We ran RPBE + dilute-defect thermodynamics on Al3Hf (space group I4/mmm) (0.2 at.% excess Hf, D022 structure) (remark: the same calculation in r2SCAN missed its lab check on diffusion in compounds) and found that its apparent activation energy for diffusion parallel to c by the Al vacancy mechanism at 300 °C, formation and migration energies combined is 2.79 eV, its Q_eff ∥ c (300 °C, Al antisite-vacancy pair, formation + migration) is 9.47 eV, its Q_eff ∥ c (300 °C, Hf antisite-vacancy pair, formation + migration) is 3.01 eV and its effective activation energy of Al interstitial diffusion along the c axis at 300 °C (formation + migration) is 2.50 eV. We ran RPBE + dilute-defect thermodynamics on orthorhombic Al-Re compound Al6Re (space group Cmcm) (0.2 at.% Al-rich) (remark: the same calculation in r2SCAN missed its lab check on diffusion in compounds) and found that its apparent activation energy for diffusion parallel to c by the Al vacancy mechanism at 300 °C, formation and migration energies combined is 1.67 eV and its effective activation energy of Al interstitial diffusion along the c axis at 300 °C (formation + migration) is 1.58 eV.